First-principles data

At the r2SCAN+rVV10 level, Tl2TcCl6 in Fm-3m shows a bulk elastic modulus of 24 GPa.

At the DFT-r2SCAN level, intermetallic BaScPt2Ga2 in P-3m1 shows a bulk elastic modulus of 83 GPa.

At the r2SCAN+U level, indium chromium tantalum oxide (InCrTaO6) in P42nm shows a bulk elastic modulus of 218 GPa.

According to DFT-r2SCAN, Cs2Ca2P6O18·2H2O in P21/c has a bulk elastic modulus of 32 GPa.

At the DFT-r2SCAN level, intermetallic Ta2CrRu in P4/mmm shows a bulk elastic modulus of 258 GPa.

At the DFT-r2SCAN level, calcium manganese copper antimonide (Ca3Mn2Cu2Sb4) in P-3m1 shows a bulk elastic modulus of 53 GPa.

According to DFT-r2SCAN, Y3TaO7 in P-1 has a bulk elastic modulus of 166 GPa.

At the DFT-r2SCAN level, ytterbium palladium fluoride (YbPdF4) in I4/mcm shows a bulk elastic modulus of 105 GPa.

At the DFT-r2SCAN level, intermetallic Ba3Ag4Zn4 in Immm shows a bulk elastic modulus of 39 GPa.

At the DFT-r2SCAN level, gallium iridium oxide (GaIr2O6) in P321 shows a bulk elastic modulus of 255 GPa.

At the DFT-r2SCAN level, intermetallic Ag3Al5 in Cm shows a bulk elastic modulus of 101 GPa.

According to DFT-r2SCAN, Ba4Ag3In in Pmm2 has a bulk elastic modulus of 23 GPa.

At the DFT-r2SCAN level, intermetallic LaY2 in P-3m1 shows a bulk elastic modulus of 33 GPa.

According to r2SCAN+rVV10, bismuth titanium sulfide (BiTiS3) in Pnma has a bulk elastic modulus of 45 GPa.

According to DFT-r2SCAN, intermetallic La2Au4InGa3 in P-4m2 has a bulk elastic modulus of 97 GPa.

According to DFT-r2SCAN, lanthanum scandium tin carbide (La2ScSnC) in P4/mmm has a bulk elastic modulus of 74 GPa.